First-principles data

HSE06 on r²SCAN geometries gives the I3 (T2) stacking fault on (0001) in InN [P63mc] an electron potential-energy step across the fault, towards the cation face of -0.229 eV.

PBEsol on r²SCAN geometries predicts that the (0001) I1 intrinsic stacking fault in SiC [No. 186] has an electron potential-energy step across the fault, towards the cation face of -0.125 eV.